DFT results

formula, space group, functional, Re(ε) at 633 nm, absorptive part ε2 of the complex permittivity for 633 nm light
Ti5Zn2Sn, No. 139, r²SCAN, 0.31, 18